DFT results

According to PBEsol, MgHgS2 [R3m] (-2.4% biaxial strain in the (0001) plane) has a cell parameter a of 3.998 Å, a lattice constant c of 20.23 Å, a mass per unit volume of 5.142 g/cm^3, a mean nearest-neighbour (NN) spacing of 2.456 Å, a shortest S nearest-neighbour distance of 2.435 Å and a maximum distance from S to its first-shell neighbors of 2.521 Å. At the HSE06@PBE level, CdSO4 [Cmcm, orthorhombic] (in the unit cell of CaSO4) shows a calculated bandgap of 4.92 eV.